Crystal & Symmetry & System & Theory & CBM depth below vacuum [eV] \\
\hline
Ba3SrMo4O16 & P1 & (001) surface, ending in Sr over O, from the bulk band edges & r²SCAN & 1.9 \\